DFT results

bare Cu(111), surface Cu atom (bonded to H and 9 Cu; level with the adsorbate-free surface's top heavy atom; one of 3 alike) beside the adsorbed product of the step NMe2* → MeN=CH2* + H* (earlier: NMe2 is adsorbed alone), coverage 1.14 per nm²; r2SCAN+rVV10 (remark: the product may have lower forms); Cu-H bond distance: 1.74 angstrom; shortest Cu–Cu bond length: 2.50 angstrom; max. Cu-Cu bond distance: 2.59 angstrom